Simulation summary

tetragonal Re₃Si₄ [I4/mmm]; HSE; volume: 12.9 Å^3/atom
orthorhombic In₃BAs₄ [Pmm2]; GGA-PBEsol; volume: 23.9 Å^3/atom
tetragonal Rb₃TlCl₄ [I4/mmm], +1.5% biaxial strain in the (100) plane; GGA-PBEsol; volume: 34.9 Å^3/atom
Y4Se3STe2 [C2]; HSE; volume: 31.6 Å^3/atom